First-principles data

With DFT (PBEsol), we obtain for the LuO$_2$ (010) surface in C2/m, monoclinic (film 3.6 angstroms in thickness) an EA of 2.23 eV.
With optPBE-vdW, we obtain for the Pb$_3$SSe$_2$ (100) surface in P2$_1$/m, monoclinic (film 14.8 angstroms in thickness) an EA of 4.20 eV.
Calculations on the (100) surface of CdSnWO6 in P42nm (4.8 Å film) with r²SCAN+rVV10 yield an EA of 4.55 eV.
Calculations on a (001) film of KHgSe (about 7 Å thick (on the ordered crystal's own axes), with Rb for the outermost K) with DFT (PBEsol) yield an EA of 1.96 eV.
With BLYP, we obtain for the (010) surface of Cs2Cd2SPo2 in C2/m (4.7 Å film) an EA of 2.10 eV.
With r2SCAN meta-GGA, we obtain for the (010) surface of BaSrCrO4 in P21/m (8.7 Å film) an EA of 2.45 eV.
With HSE06 hybrid DFT, we obtain for the InAgBaP$_2$ (001) surface in C2/m, monoclinic (film 9.1 angstroms in thickness) an EA of 2.27 eV.
With rev-vdW-DF2, we obtain for a sheet of HfSn2S2Se4 in C2/m (2 layers) an EA of 5.74 eV.
With vdW-DF3-opt1, we obtain for the TlKS (100) surface in P2$_1$/m, monoclinic (film 5.6 angstroms in thickness) an EA of 2.14 eV.
Calculations on the AgBr$_3$ (11-20) surface in R-3m, rhombohedral (film 4.2 angstroms in thickness) with r2SCAN meta-GGA yield an EA of 5.22 eV.
With mBEEF, we obtain for the In$_3$B$_2$PAs$_4$ (100) surface in Imm2, orthorhombic (film 3.8 angstroms in thickness) an EA of 4.06 eV.
With DFT (PBEsol), we obtain for the MgCa$_2$O$_3$ (001) surface in Immm, orthorhombic (film 4.9 angstroms in thickness) an EA of 1.61 eV.